When ZnSn2As3 [Imm2] is calculated with r²SCAN+rVV10, the magnetic moment is 0.00 μB/atom.

We ran DFT-r2SCAN on Ag3TaTe4 [P-43m] and found that its magnetic moment is 0.00 μB/atom.

When hexagonal MgPdP [P-62m] is calculated with DFT-r2SCAN, the magnetic moment is 0.00 μB/atom.

When triclinic Ca8Si19O40F12 [P1] is calculated with DFT-PBEsol, the magnetic moment is 0.00 μB/atom.